Simulation summary

one-shot HSE06 on r2SCAN+rVV10 orbitals and geometries gives an unsupported (001) nanosheet comprising 6 cationic layers of t-HfO2 (P42/nmc) (2 O removed from each face of the 25 Å² slab cell with 2 F added for each one, indexed using cell edges of 3.6, 3.6 and 5.2 Å) (remark: not checked against measurements; it may have no barrier to the lower form; only metastable) a γ_surf (mean of both faces, relative to the crystal and free HF and H2O at 0 K) of -0.79 J/m^2, a relative energy ΔE with the bulk m-phase (P21/c) and isolated HF and H2O at 0 K as reference states of -52.4 meV per cation, a formation energy of the F-substituted slab from the clean slab and HF with loss of H2O, per O replaced by 2 F (negative if favourable) of -1.681 eV and a Δ(E_vac − E_VBM) relative to the bare film (bulk VBM, mean of the two faces) of 0.41 eV.
r2SCAN+rVV10 predicts that a slab model of the monoclinic Hf0.5Zr0.5O2 (110) surface (P21/c, free-standing, 12 cation layers) (Hf planes alternating with Zr planes, no capping or adsorbates) (remark: not checked against measurements) has a γ_surf (mean of both faces) of 1.81 J/m^2, a relative energy with the bulk monoclinic (P21/c) phase set to zero of 359.6 meV per cation, an E_rel of the parent crystal (reference: bulk monoclinic P21/c) of 0.4 meV per cation and a magnitude of the vacuum-level step across the film of 0.11 eV.